DFT results

Compound  Symmetry  Case  Theory  Remark  Density of states N(E) averaged over approximately EF ± 0.2 eV [states/eV per atom]
Sn₂In₂Au  #41  ε_biax = +1.5% in the (001) plane  RPBE  doubtful  0.455
W₂NbCN₂  #5  -  DFT (LDA)  -  0.296